Simulation summary

intermetallic Fe₂CoNi₃ (P-3m1) by r²SCAN+SOC => magnetization M 1.55 μ_B/atom
CoFe, (110) film, about 8 Å thick, with Mn for the outermost Fe by PBEsol => magnetization M 2.29 μ_B/atom
silver nickel oxide AgNiO₂ (C2/m), (100) surface, film thickness 15.6 Å by HSE06 => magnetization M 0.25 μ_B/atom
calcium manganese iodide Ca₂MnI₆ (R-3), isolated sheet, 2 layers thick by LDA => magnetization M 0.56 μ_B/atom